First-principles data

crystal	symmetry	method	remark	enthalpy of formation [eV/atom]
Ag2RuBr6	R-3	HSE06+D3(BJ)	doubtful: it includes the strain energy of another functional's geometry	-0.55
Ca2Mn3O8	C2/m	r²SCAN	not the ground state	-2.53
K2CrOF5	Cmcm	PBEsol	-	-2.59
Au2C3Se3	P-1	SOGGA	doubtful: it includes the strain energy of another functional's geometry	0.28